Computed values

According to r2SCAN+rVV10 shifted to the HSE06 gap, triclinic GaSe2 in P-1, No. 2 has a refractive index n (λ → ∞) of 2.53, a high-frequency dielectric constant of 6.43, a refractive index at 589 nm of 2.73, a long-wavelength Δn of 0.246, a refractive-index anisotropy at 589 nm of 0.288 and a photon energy hν at the 1 per micron onset of direct absorption of 1.76 eV.

At the r2SCAN+rVV10 shifted to the HSE06 gap level, C12H6O2S2 in P21/c shows a refractive index n (λ → ∞) of 2.11, a high-frequency dielectric constant of 4.44, a refractive index at 589 nm of 2.41, a long-wavelength Δn of 0.916, a refractive-index anisotropy at 589 nm of 1.505 and a photon energy hν at the 1 per micron onset of direct absorption of 2.56 eV.